## a free-standing (101) film of 6 cation layers cut from tetragonal (P42/nmc) HfO2, indexed on a 3.6 × 3.6 × 5.2 Å cell, bare, doped with 1 Si for Hf per 45 Å² cell, dopants in the outermost cation layer
r2SCAN+rVV10 results
remark: this method missed its lab check; the doped film is only metastable
energy of segregation from the middle of the slab (negative if exothermic): -0.116 eV per Si